Calculated properties

Formula & Space group & System & Theory & Remark & Result \\
\hline
titanium nitride (TiN) & Fm-3m & close-packed step with a square microfacet (A-step) on the N termination of the (111) surface, unreconstructed, one layer high & LDA on rescaled PBEsol geometries & the same calculation in r2SCAN+rVV10 missed its lab check; the unreconstructed terrace may be unstable against steps & step formation energy β per unit length extrapolated to infinite terrace width from 4.3–12.0 Å wide terraces -335.1 meV/Å \\
platinum (Pt) & Fm-3m & step running along the [011] direction on the (100) facet, unreconstructed, one layer high & RPBE on rescaled PBEsol geometries & the same calculation in r2SCAN+rVV10 missed its lab check; not converged with the slab's thickness or the k-mesh; the unreconstructed terrace may be unstable against steps & step formation energy β per unit length extrapolated to infinite terrace width from 4.2–15.2 Å wide terraces -10.4 meV/Å \\